Sc2GaN3 (Immm) by PET-OMat-S (machine-learned potential) -> volume 11.0 Å³ per atom
β-AgI (P63mc) by r2SCAN meta-GGA -> lowest zone-center optical phonon frequency (negative if imaginary) 17.67 cm⁻¹